DFT results

Q: What does DFT-PBEsol give for Bi3O4Se2Y (Amm2, #38) (+1% isotropic strain within the (001) plane)?
A: The volume is 18.1 Å³/atom.

Task: estimate the hybrid DFT (HSE06) result for AlNb6V (Cmmm, #65).
Answer: calculated electronic band gap 0.00 eV

Q: What does HSE12s give for AlN2Ti7 (Fm-3m, #225)?
A: The N(E) within ~0.2 eV of E_F is 0.891 states/eV per atom.

Q: What does hybrid DFT (HSE06) give for Pt4Ru2Sc3Zr3 (I4/mmm, #139)?
A: The N(E) within ~0.4 eV of E_F is 0.467 states/eV per atom and the largest normal-mode wavenumber at the simulation cell's Brillouin-zone center is 285.9 1/cm.

Task: estimate the hybrid DFT (HSE06) result for Cd5MgTe7Zn (R3m, #160).
Answer: calculated electronic band gap 1.67 eV

Q: What does rev-vdW-DF2 give for AgKSe4TaTl (I222, #23)?
A: The volume is 27.1 Å³/atom.

Task: estimate the DFT (r2SCAN) result for AgTlSe (Pnma).
Answer: lowest zone-center optical phonon frequency (negative if imaginary) 22.43 1/cm

Q: What does PET-MAD-S 1.6 (machine-learned potential) give for MgCd4ZnS6 (P3m1)?
A: The second-order elastic constant C44 is 15.40 GPa, the Poisson's ratio (Voigt–Reuss–Hill average) is 0.368, the longitudinal wave speed c_L in a polycrystal is 4.485 km/s, the isotropic aggregate V_S is 2.049 km/s and the Debye temperature from elastic wave velocities is 238.6 K.

Q: What does PET-OMAD-S (machine-learned potential) give for ZnSnSbP (Cc)?
A: The volume is 26.1 Å³/atom.

Task: estimate the DFT-PBEsol result for ScZr4TaSi4 (P4/m).
Answer: second-order elastic constant C33 212.6 GPa, second-order elastic constant C44 118.8 GPa, Poisson's ratio (Voigt–Reuss–Hill average) 0.231, longitudinal wave speed c_L in a polycrystal 6.434 km/s, isotropic aggregate V_S 3.805 km/s and Debye temperature from elastic wave velocities 481.2 K

Task: estimate the hybrid DFT (HSE06) result for BaMgTl3 (I-4m2, #119).
Answer: lowest zone-center optical phonon frequency (negative if imaginary) 14.87 1/cm

Task: estimate the PET-OMAD-S (machine-learned potential) result for KRbS (P42/mmc).
Answer: volume 35.4 Å³/atom

Q: What does SCAN give for Cl3Mg3P (Pm, #6)?
A: The volume is 26.8 Å³/atom.

Q: What does PBEsol+D3(BJ) give for InGeSbS (P3m1) (on the lattice of InGeAsS) (remark: doubtful: the gap is so narrow that the bands may be crossed or inverted)?
A: The calculated electronic band gap is 0.07 eV.

Q: What does DFT (r2SCAN) give for GeNiSiZr (Pmn2_1, #31)?
A: The N(E) within ~0.2 eV of E_F is 0.258 states/eV per atom.

Q: What does DFT-PBEsol give for Rh3Ta2Y (P4/mmm, #123)?
A: The B_0 is 158 GPa.